InWTi2 [P4/mmm, no. 123], [110] axis strained uniaxially by +1%
functional: r2SCAN
density of states within about 0.2 eV of the Fermi energy: 0.586 states/eV per atom
mean magnitude of the group velocity on the Fermi surface: 3.601 10⁵ m/s
strain-induced change in total energy: 1.103 meV/atom
axial stress under uniaxial loading (tensile positive): 2.052 GPa

LaCu2Ag3 [P6/mmm], on the lattice of LaPt2Ag3
functional: HSE06
density of states within about 0.2 eV of the Fermi energy: 0.440 states/eV per atom

AlCu2Ni2 [I4/mmm, no. 139], (001) in-plane biaxial strain of +2%
functional: OFR2
density of states within about 0.2 eV of the Fermi energy: 0.476 states/eV per atom

Ti3Ir2NiZn3 [P-62m], on the lattice of Ti3Ir2NiAl3
functional: WC
remark: doubtful: the average over energy may be far from the value at the Fermi level itself, and can even change the other way
density of states within about 0.2 eV of the Fermi energy: 0.729 states/eV per atom

Z-phase CrTaN, (001) in-plane biaxial strain of -1.5%
functional: r2SCAN+rVV10
density of states within about 0.2 eV of the Fermi energy: 0.327 states/eV per atom
strain-induced change in total energy: 13.47 meV/atom
average in-plane stress (tensile positive): -13.44 GPa

Al3InN2As2 [P3m1, no. 156], (11-20) in-plane biaxial strain of -0.5%
functional: PBEsol
density of states within about 0.2 eV of the Fermi energy: 0.083 states/eV per atom
strain-induced change in total energy: 0.493 meV/atom
average in-plane stress (tensile positive): -0.854 GPa

Al4NiCuIr2 [C222, no. 21]
functional: TPSS
density of states within about 0.2 eV of the Fermi energy: 0.345 states/eV per atom

MoSe2 [P4_2/mnm, no. 136]
functional: r2SCAN+SOC
density of states within about 0.2 eV of the Fermi energy: 0.663 states/eV per atom

Ta2SiC [P6_3/mmc, no. 194], keeping the Ta2GaC lattice
functional: LDA
density of states within about 0.2 eV of the Fermi energy: 0.475 states/eV per atom

CuCa2O3 [Immm, no. 71], [100] axis strained uniaxially by -2%
functional: mTASK
density of states within about 0.2 eV of the Fermi energy: 0.106 states/eV per atom

InZn2Sn [Fm-3m]
functional: MS-PBEl
density of states within about 0.2 eV of the Fermi energy: 0.426 states/eV per atom

SnSbTe3 [P21/m]
functional: SCAN
density of states within about 0.2 eV of the Fermi energy: 0.475 states/eV per atom

diamond cubic Sn, +6.75% [110]/[001] shear strain
functional: HSE06
density of states within about 0.2 eV of the Fermi energy: 0.042 states/eV per atom

Ni2TiZrGe4 [P4mm, no. 99], at 5 gigapascals
functional: LDA
density of states within about 0.2 eV of the Fermi energy: 0.651 states/eV per atom

TiLuN2 [R-3m, no. 166]
functional: HSE03
density of states within about 0.2 eV of the Fermi energy: 0.272 states/eV per atom
mean magnitude of the group velocity on the Fermi surface: 6.746 10⁵ m/s

Ta2TiN [P4/nmm, no. 129], keeping the TiV2N lattice
functional: PBEsol
density of states within about 0.2 eV of the Fermi energy: 0.508 states/eV per atom

CuNi2Nb [P4/mmm, no. 123], keeping the NbIr2Cu lattice
functional: r2SCAN
density of states within about 0.2 eV of the Fermi energy: 1.169 states/eV per atom
mean magnitude of the group velocity on the Fermi surface: 1.858 10⁵ m/s
spin polarisation near the Fermi level: 73.34 %
maximum spin magnetic moment on a single atom: 0.604 μ_B

Pd2Ca2Si [Immm, no. 71], keeping the La2Pd2Si lattice
functional: WC
remark: doubtful
density of states within about 0.2 eV of the Fermi energy: 0.547 states/eV per atom

PbPtMg2Sr [I4mm, no. 107]
functional: BEEF-vdW
density of states within about 0.2 eV of the Fermi energy: 0.604 states/eV per atom

ScBaO3 [Pm-3m, no. 221]
functional: LDA (VWN)
density of states within about 0.2 eV of the Fermi energy: 1.090 states/eV per atom

CdMgPtSb [F-43m]
functional: r2SCAN+SOC
density of states within about 0.2 eV of the Fermi energy: 0.535 states/eV per atom
mean magnitude of the group velocity on the Fermi surface: 6.409 10⁵ m/s

ZnCa2Ba [P4/mmm, no. 123]
functional: r2SCAN
density of states within about 0.2 eV of the Fermi energy: 1.004 states/eV per atom
mean magnitude of the group velocity on the Fermi surface: 3.060 10⁵ m/s
Drude ħω_p (rms average over x, y and z): 3.388 eV
in-plane Drude plasma frequency: 3.530 eV
unscreened plasma frequency along c: 3.083 eV
⟨ρλ⟩ (orientational average): 20.01 10⁻¹⁶ Ω m²

PtTi2S4Se2 [P3m1, no. 156]
functional: rVV10
density of states within about 0.2 eV of the Fermi energy: 0.251 states/eV per atom
Voigt–Reuss–Hill shear modulus: 24.86 GPa
Hill-averaged Young's modulus: 62.31 GPa
c11: 129.9 GPa
c12: 35.78 GPa
c13: 19.04 GPa

In4BP5 [R3m, no. 160]
functional: AM05
density of states within about 0.2 eV of the Fermi energy: 0.035 states/eV per atom

InAuAg2 [P4/mmm, no. 123]
functional: HSE06
density of states within about 0.2 eV of the Fermi energy: 0.224 states/eV per atom
mean magnitude of the group velocity on the Fermi surface: 14.26 10⁵ m/s

Bi3Ba2 [Immm, no. 71], (001) in-plane biaxial strain of -2%
functional: LDA
density of states within about 0.2 eV of the Fermi energy: 0.448 states/eV per atom

V5Cu [Cmmm]
functional: HISS
density of states within about 0.2 eV of the Fermi energy: 0.556 states/eV per atom

CoTiGe2Si2 [R3m, no. 160]
functional: r2SCAN+rVV10
density of states within about 0.2 eV of the Fermi energy: 0.316 states/eV per atom

PtRbH2 [Cmcm, no. 63]
functional: r2SCAN
remark: doubtful: the k-mesh, or the interpolation on it, may be too coarse
density of states within about 0.2 eV of the Fermi energy: 0.129 states/eV per atom

RuWVTa [P4mm, no. 99]
functional: HSE06
density of states within about 0.2 eV of the Fermi energy: 0.263 states/eV per atom
mean magnitude of the group velocity on the Fermi surface: 4.270 10⁵ m/s
Voigt–Reuss–Hill shear modulus: 120.8 GPa
Hill-averaged Young's modulus: 315.8 GPa
c11: 499.2 GPa
c12: 159.3 GPa

LaAgAu2 [I4/mmm], on the lattice of LaRhAu2
functional: mBEEF
density of states within about 0.2 eV of the Fermi energy: 0.629 states/eV per atom
mean magnitude of the group velocity on the Fermi surface: 4.908 10⁵ m/s

Mo2TiS5Se [P3m1, no. 156]
functional: r2SCAN
density of states within about 0.2 eV of the Fermi energy: 0.202 states/eV per atom